Simulation summary

BaPtBiO$_6$ (P$\bar{3}$1m, #162) | r2SCAN | volume per atom 16.4 Å³ per atom
SrCo2Ga2 (Fddd) | HSE06 (remark: doubtful: it includes the strain energy of another functional's geometry) | ΔE$_f$ 0.03 eV per atom